First-principles data

When a Hᵢ-N_{O} pair in alpha-SnO (defect charge of 0) is calculated with DFT-r2SCAN (remark: such values missed their lab check, which had only other elements), the Sn 3d binding energy shift relative to defect-free bulk in the initial-state approximation (single atom 2.2 Å from the defect centre) is -0.19 eV, the Sn 3d binding energy shift relative to defect-free bulk in the initial-state approximation (single atom 2.4 Å from the defect centre) is -0.13 eV, the initial-state Sn 3d core-level binding-energy shift relative to the perfect crystal (single atom 2.5 Å from the defect center, lower value of the 2 inequivalent sites at that distance) is -0.13 eV, the initial-state ΔEB(Sn 3d) w.r.t. perfect crystal (one atom at r = 2.5 Å from defect center, higher-valued of 2 site types at this r) is 0.27 eV and the average change in tin 3d binding energy from its perfect-crystal value for 2 atoms 3.7 Å from the defect center (initial-state approximation) is 0.03 eV.